Computed values

When a nanosheet of GaBNP is calculated with PBEsol+D3, the ionization potential is 5.48 eV.
We ran r2SCAN+D3(BJ) on a neutral tin monovacancy (site 1 of 3) in HfSn<sub>3</sub>S<sub>4</sub>Se<sub>4</sub> [P3m1, #156] (36-atom cell, from the pure elements) and found that its formation energy is 2.21 eV.
We ran r2SCAN+D4 on the (110) surface of AgCuAl<sub>3</sub> [I4mm, #107] (7.9 Å film) and found that its work function is 4.43 eV.
When the (11-20) surface of Nb<sub>4</sub>AlSiC<sub>2</sub> [P-6m2, #187] (6.3 Å film) is calculated with DFT-PBEsol, the density of states within about 0.2 eV of the Fermi level is 0.644 states/eV per atom.
We ran DFT-PBEsol on the (110) surface of PtCu<sub>4</sub> [I4/mmm, #139] (7.7 Å film) and found that its density of states within about 0.2 eV of the Fermi level is 0.406 states/eV per atom.
We ran PBEsol+DMFT on orthorhombic CuGeO<sub>3</sub> (remark: not the ground state) and found that its largest lasting moment of a d shell in the paramagnet is 0.862 μB and its largest instantaneous moment of a d shell is 0.941 μB.
When the (110) surface of Pd<sub>2</sub>B [Pnnm, #58] (6.9 Å film) is calculated with r2SCAN+SOC (remark: doubtful: it includes the strain energy of another functional's geometry), the surface energy is 1.46 J/m².
When Ca3Pd4Bi2 [C2/m] is calculated with PET-OMat-S (machine-learned potential), the bulk modulus is 53 GPa.
We ran PET-OMat-S (machine-learned potential) on ordered MgZn<sub>1.5</sub>Cd<sub>0.5</sub>Hf [Fmmm, #69] and found that its bulk modulus is 79 GPa.
When Sc substituting for Nb in D022 NbAl3 [I4/mmm] (11.1% Sc) is calculated with WC, the density of states within about 0.4 eV of the Fermi level is 0.229 states/eV per atom.
We ran DFT-PBEsol on La<sub>4</sub>RuCuAu<sub>2</sub> [Pmm2, #25] and found that its formation energy is -0.47 eV per atom.
We ran rVV10 on a nanosheet of MnPdO<sub>4</sub> [C2/m, #12] (1 layer) (remark: not the ground state) and found that its cleavage energy is 0.43 J/m².